DFT results

Within DFT (r2SCAN), a (012) slab of BaCu$_{2}$Ge (#59) is found to have a surface energy σ of 0.9 J/m². Within r²SCAN+rVV10, a Si$_{3}$N$_{4}$(10$\bar{1}$0) [P6$_{3}$/m]/Gd$_{3}$BiO$_{3}$(100) [C2/m] junction is found to have an interfacial work of separation of 1.92 J/m², a shortest interatomic distance across the interface of 1.66 angstrom and a dipole-induced potential shift at the interface of 1.19 eV. A (132) slab of Pt$_{6}$Cu$_{5}$Ge (#65) was studied in DFT (r2SCAN), where its E$_{vac}$ − E$_{F}$ equals 5.2 eV. Within r²SCAN+rVV10, a LaCd(110) [Pm$\bar{3}$m]/CdTe(110) [F$\bar{4}$3m] junction (remark: this method failed a lab check: work of separation) is found to have an interfacial work of separation of 1.25 J/m². Within r²SCAN+rVV10 with HSE06 band edges, a ZrSe$_{3}$(001) [P2$_{1}$/m]/HfO$_{2}$(010) [Pbca] stack is found to have a valence-band edge of ZrSe$_{3}$ above that of HfO$_{2}$ of 2.28 eV and a conduction-band edge of ZrSe$_{3}$ above that of HfO$_{2}$ of -2.78 eV. an Al$_{3}$Sc(111)/rhombohedral trifluoride-type AlF$_{3}$(11$\bar{2}$0) stack was studied in r²SCAN+rVV10 with HSE06 band edges, where its Schottky barrier to the conduction band equals 1.83 eV. InSe on MoSe2 was studied in r²SCAN+rVV10 with HSE06 band edges, where its conduction-band edge of InSe above that of MoSe$_{2}$ equals -0.226 eV. Within r²SCAN+rVV10 with HSE06 band edges, the K₂PtCl₄(111)/La₂GeI₂(0001) heterointerface is found to have a valence-band edge of K$_{2}$PtCl$_{4}$ above that of La$_{2}$GeI$_{2}$ of -1.17 eV and a conduction-band edge of K$_{2}$PtCl$_{4}$ above that of La$_{2}$GeI$_{2}$ of 1.27 eV. a CaAl$_{4}$O$_{7}$(100) [C2/c]/Al$_{2}$O$_{3}$(100) [C2/m] junction was studied in r²SCAN+rVV10, where its interfacial work of separation equals 0.793 J/m², its shortest interatomic distance across the interface equals 1.90 angstrom and its dipole-induced potential shift at the interface equals -0.906 eV. the β-Ga$_{1.25}$Al$_{0.75}$O$_{3}$–β-Al$_{0.75}$In$_{0.5}$Ga$_{0.75}$O$_{3}$ heterointerface on β-Ga$_{2}$O$_{3}$($\bar{2}$01) was studied in a dielectric-dependent hybrid + spin-orbit coupling (remark: this method failed a lab check: barrier for holes), where its valence-band edge of β-Ga1.25Al0.75O3 above that of β-Al0.75In0.5Ga0.75O3 equals -0.403 eV. Within r²SCAN+rVV10 with HSE06 band edges, Fm-3m CaO(100) on P42/ncm AuBr(001) is found to have a valence-band edge of CaO above that of AuBr of 0.529 eV and a conduction-band edge of CaO above that of AuBr of 3.34 eV. Y$_{5}$Ti$_{3}$N$_{8}$ (#166) was studied in DFT (r2SCAN), where its bulk modulus B equals 204 GPa. Within HSE06 with r²SCAN's spin-orbit shift, PbO/PtTe$_{2}$ bilayer is found to have a computed bandgap of PtTe$_{2}$ of 0.646 eV and a computed bandgap of PbO of 3.56 eV. an InI(111) [Cmcm]/LiF(100) [Fm$\bar{3}$m] junction was studied in r²SCAN+rVV10, where its interfacial work of separation equals 0.207 J/m², its shortest interatomic distance across the interface equals 2.91 angstrom and its dipole-induced potential shift at the interface equals 0.305 eV. Within r²SCAN+rVV10, Rh(111) on TiO2(110) (brookite structure) is found to have an interface spacing of 1.65 angstrom. Within r²SCAN+rVV10 with HSE06 band edges, a V$_{8}$N(110) [P4$_{2}$/mnm] contact on Ba$_{2}$PdF$_{6}$(100) [Cmce], lattice match 2 (remark: this method failed a lab check: a barrier's change between two metals on one substrate) is found to have a Schottky barrier to the conduction band of 1.28 eV and a Schottky barrier to the valence band of 2.74 eV. Mo0.5W0.5Se2 on PtSe2 was studied in HSE06 with r²SCAN's spin-orbit shift, where its computed bandgap of PtSe$_{2}$ equals 1.74 eV and its computed bandgap of Mo$_{0.5}$W$_{0.5}$Se$_{2}$ equals 1.76 eV. Within r²SCAN+rVV10, a TiGa$_{3}$(112) [I4/mmm]/Nb(100) [Im$\bar{3}$m] junction is found to have an interfacial work of separation of 3.45 J/m², a shortest interatomic distance across the interface of 2.63 angstrom and a ΔΦ (TiGa$_{3}$ relative to Nb) of 0.489 eV. P63/mmc CuScO2(10-10) on Pmc21 AlInN2(010) [wurtzite (10-10)] was studied in r²SCAN+rVV10, where its interfacial work of separation equals 0.986 J/m², its shortest interatomic distance across the interface equals 2.07 angstrom and its dipole-induced potential shift at the interface equals 0.159 eV. Within r²SCAN+rVV10, a CoSi(110) [P2$_{1}$3]/AlSb(110) [F$\bar{4}$3m] junction (remark: this method failed a lab check: work of separation) is found to have an interfacial work of separation of 1.67 J/m². Within r²SCAN+rVV10, a K$_{2}$S$_{3}$(110) [Cmc2$_{1}$]/SrS$_{2}$(100) [I4/mcm] junction is found to have an interfacial work of separation of 0.561 J/m², a shortest interatomic distance across the interface of 2.98 angstrom and a dipole-induced potential shift at the interface of -0.904 eV. Within HSE06 + spin-orbit coupling, GaAs0.375P0.625/In0.0625Ga0.9375P on GaP(001) is found to have a conduction-band edge of In$_{0.0625}$Ga$_{0.9375}$P above that of GaAs$_{0.375}$P$_{0.625}$ of -0.000281 eV, a valence-band edge of GaAs$_{0.375}$P$_{0.625}$ above that of In$_{0.0625}$Ga$_{0.9375}$P of 0.271 eV, a computed bandgap of GaAs$_{0.375}$P$_{0.625}$ of 1.89 eV and a computed bandgap of In$_{0.0625}$Ga$_{0.9375}$P of 2.16 eV. Within r²SCAN+rVV10 with HSE06 band edges, P213 CoSi(111) on C2/m MnPS3(001) (remark: this method failed a lab check: a barrier's change between two metals on one substrate) is found to have a Schottky barrier to the conduction band of 0.670 eV and a Schottky barrier to the valence band of 2.32 eV. a SiO$_{2}$(001) [I$\bar{4}$2d]/BAs(110) [F$\bar{4}$3m] stack was studied in r²SCAN+rVV10 with HSE06 band edges, where its valence-band edge of SiO$_{2}$ above that of BAs equals -4.44 eV and its conduction-band edge of SiO$_{2}$ above that of BAs equals 1.63 eV. a SrCl$_{2}$(111) [Fm$\bar{3}$m]/MoSe$_{2}$(0001) [P6$_{3}$/mmc] stack was studied in r²SCAN+rVV10 with HSE06 band edges, where its valence-band edge of SrCl$_{2}$ above that of MoSe$_{2}$ equals -2.57 eV and its conduction-band edge of SrCl$_{2}$ above that of MoSe$_{2}$ equals 2.68 eV. P-31m BaSb2O6(10-11) on P3221 SiO2(10-10) was studied in r²SCAN+rVV10, where its shortest interatomic distance across the interface equals 1.63 angstrom. Within r²SCAN with HSE06 band edges, Ir3Ta on amorphous SiO2 (remark: a learned potential made the glass; doubtful) is found to have a Schottky barrier to the valence band of 4.49 eV. Within r²SCAN+rVV10 with HSE06 band edges, a NaBr(100) [Fm$\bar{3}$m]/InGaO$_{3}$(11$\bar{2}$0) [P6$_{3}$/mmc] stack is found to have a valence-band edge of NaBr above that of InGaO$_{3}$ of -0.159 eV and a conduction-band edge of NaBr above that of InGaO$_{3}$ of 1.88 eV. a TbPO$_{4}$(110) [I4$_{1}$/amd]/BaSnO$_{3}$(100) [Pm$\bar{3}$m] stack was studied in r²SCAN+rVV10 with HSE06 band edges (remark: 4f levels left out), where its valence-band edge of TbPO$_{4}$ above that of BaSnO$_{3}$ equals -1.12 eV and its conduction-band edge of TbPO$_{4}$ above that of BaSnO$_{3}$ equals 4.21 eV. Cmcm YGe(001) on I-42m Cu2ZnGeS4(110) was studied in r²SCAN+rVV10 with HSE06 band edges (remark: this method failed a lab check: a barrier's change between two metals on one substrate), where its Schottky barrier to the conduction band equals 0.0784 eV and its Schottky barrier to the valence band equals 1.58 eV. Within r²SCAN+rVV10, a LiBr(110) [Fm$\bar{3}$m]/MgH$_{2}$(100) [P4$_{2}$/mnm] junction, lattice match 3 is found to have an interfacial work of separation of 0.365 J/m², a shortest interatomic distance across the interface of 1.84 angstrom and a dipole-induced potential shift at the interface of -0.331 eV. a KAs(001) [P2$_{1}$2$_{1}$2$_{1}$]/GaAs(110) [F$\bar{4}$3m] stack was studied in r²SCAN+rVV10 with HSE06 band edges, where its valence-band edge of KAs above that of GaAs equals 1.03 eV and its conduction-band edge of KAs above that of GaAs equals 1.07 eV.